Calculated properties

With r2SCAN, we obtain for BaCrThN₄ (No. 11) a Ba 5p PDOS per atom integrated over occupied states of 5.9, a centre of gravity of the occupied Ba 5p states with respect to the top of the valence band of -11.85 eV, a Cr 3d PDOS per atom integrated over occupied states of 4.3, a centre of gravity of the occupied Cr 3d states with respect to the top of the valence band of -3.21 eV, a Th 6d PDOS per atom integrated over occupied states of 1.7 and a centre of gravity of the occupied Th 6d states with respect to the top of the valence band of -2.61 eV.
Calculations on Th₃Al₂C₂ (No. 139) with r2SCAN yield a Th 6d PDOS per atom integrated over occupied states of 2.6, an E_F-referenced center of mass of the occupied Th 6d partial DOS of -2.38 eV, a Th 5f PDOS per atom integrated over occupied states of 0.5, an E_F-referenced center of mass of the occupied Th 5f partial DOS of -1.47 eV, an Al 3p PDOS per atom integrated over occupied states of 1.8 and an E_F-referenced center of mass of the occupied Al 3p partial DOS of -2.15 eV.
Calculations on C₁₆H₁₅NO₂ (No. 1) with r2SCAN+rVV10 yield a N 2p PDOS per atom integrated over occupied states of 3.8 and a centre of gravity of the occupied N 2p states with respect to the top of the valence band of -5.39 eV.
With r2SCAN, we obtain for Mg₂Co₅GaB₂ (No. 127) a Co 3d PDOS per atom integrated over occupied states of 8.0, an E_F-referenced center of mass of the occupied Co 3d partial DOS of -1.66 eV, a Ga 4s PDOS per atom integrated over occupied states of 1.2, an E_F-referenced center of mass of the occupied Ga 4s partial DOS of -7.23 eV, a Ga 4p PDOS per atom integrated over occupied states of 2.7 and an E_F-referenced center of mass of the occupied Ga 4p partial DOS of -3.67 eV.